Crystal & Symmetry & System & Functional & Result \\
\hline
NbZrSrBaO6 & #147 & - & r2SCAN & volume per atom 15 Å³ per atom \\
BeLiSb & #186 & - & r2SCAN & E_form -0.3 eV/atom \\
Ni9Si2As & #65 & - & r2SCAN & energy of adsorption of H2O (r²SCAN meta-GGA) -0.38 eV; energy of adsorption of NH3 (r²SCAN meta-GGA) -0.88 eV; r2SCAN adsorption energy difference (H2O minus NH3) 0.50 eV \\
Zn (zinc metal) & #194 & - & r2SCAN+rVV10 & volume per atom 14 Å³ per atom \\
La5Nd3O12 & I213 & - & HSE06 & crystal density 6.14 g/cm³; decomposition energy (negative if stable) 0 meV/atom \\
CdPbSrF6 & #164 & - & r2SCAN+rVV10 & net spin moment 0.0 μB/atom \\
Ag2MgSnSe4 & I-42m & - & HSE06 with spin-orbit coupling & calculated energy gap 0.9 eV \\
MoZnMgO5 & #12 & - & r2SCAN & crystal density 3.94 g/cm³; decomposition energy (negative if stable) 69 meV/atom; cohesive energy (E_coh) 5.09 eV/atom \\
AlTi2BaO & #129 & - & r2SCAN & volume per atom 18 Å³ per atom \\
Al18Mg5Na2O32F2 & #12 & - & HSE06 & calculated energy gap 5.7 eV \\
Ga3Fe5 & #65 & - & r2SCAN & net spin moment 1.6 μB/atom \\
AuPt2Bi2Te4 & #61 & - & HSE06 & calculated energy gap 0.0 eV \\
(100) GaInHgSe2S2 surface & #5 & - & r2SCAN & ionization potential (IP) 6.3 eV \\
AgMg2LiAs2 & #122 & - & HSE06 & calculated energy gap 1.4 eV \\
Cs2Rb6K6Si4Te3F24 & I4mm & - & r2SCAN & E_form -3.0 eV/atom \\
(001) Au3PdMo7V surface & #10 & - & RPBE & ΔE_H (RPBE) 0.45 eV; adsorption energy of CO calculated with the RPBE functional 0.04 eV; ΔE(*H) − ΔE(*CO) (GGA-RPBE) 0.40 eV \\
GaCo4Ti3 & #166 & - & r2SCAN & E_form -0.5 eV/atom \\
W3AlGaO12 & #198 & - & r2SCAN, for its lowest face & specific surface energy 0.67 J m-2; surface IP 8.38 eV \\
TcHg6Ag16NaSi8O32 & #5 & - & HSE06 & calculated energy gap 1.5 eV \\
Sc7Ge4 & C2/m & - & r2SCAN & E_form -0.8 eV/atom \\
WSi2N4 & #194 & neutral V_N defect, N-rich & r2SCAN & ΔEf 4.9 eV \\
LiZn2F5 & Cmcm & - & r2SCAN & net spin moment 0.0 μB/atom \\
B5C6N5 & #8 & - & r2SCAN+rVV10 & volume per atom 9 Å³ per atom \\
Ti4Si3As5 & P-42m & - & r2SCAN & volume per atom 16 Å³ per atom \\